A Ga atom (bonded to 4 O; 3.89 Å from the defect) at an O vacancy holding one H (charge +1; as H on metal; the missing O was bonded to 1 In, 1 Ga and 1 Zn; nearest metals Ga at 1.8 Å, Zn at 1.9 Å, In at 2.2 Å, Zn at 3.2 Å and Ga at 3.2 Å) in amorphous InGaZnO4 quenched at 270 K/ps was studied in LAK on r2SCAN geometries (remark: such values missed their lab check; a learned potential made the glass), where its C_Q (e²qQ/h) of ⁷¹Ga equals -14.7 MHz.